At the HSE level, Pt7Co2 (P-31m) shows a formation enthalpy of -0.33 eV/atom.
According to N12-SX, Sn2ScLiO6 (R3) has an electron effective mass m* of 0.44 mₑ.
According to r²SCAN, Zn6PbS7 (R3m) (at the lattice parameters of CdZn6S7) has a mean nearest-neighbour (NN) spacing of 2.337 Å and an average of the 4 shortest interatomic distances from the Pb site of 2.756 Å.
At the r²SCAN level, In5AgCu3 (I-4m2) (sheared by +1.5% between the [001] and [100] axes) shows a mean nearest-neighbour (NN) spacing of 2.670 Å, a shortest center-to-vertex distance in the Ag coordination polyhedron of 2.678 Å and a largest Ag–ligand distance in the first coordination shell of 3.154 Å.
At the HSEsol level, Pt9AuSn2 (P4/mmm) shows a volume of 15.6 Å³/atom.
According to vdW-DF-cx, Mo3NbSe6Te2 (P3m1) (6 GPa) has a calculated band-gap energy of 0.00 eV.
At the MACE-MPA-0 (machine-learned potential) level, Au3Hf5 (P4/mmm) shows a GH of 51.32 GPa, a Young's modulus (Voigt–Reuss–Hill average) of 137.4 GPa, a c11 of 210.5 GPa, a c12 of 90.53 GPa, a c13 of 128.6 GPa and a c33 of 159.3 GPa.
According to GGA-PBEsol, Al3Ga4P4As3 (Imm2) has a GH of 45.87 GPa, a Young's modulus (Voigt–Reuss–Hill average) of 115.3 GPa, a VRH Poisson's ratio of 0.257, a Vickers hardness (empirical model) of 6.927 GPa and a polycrystalline longitudinal sound velocity of 5.962 km s⁻¹.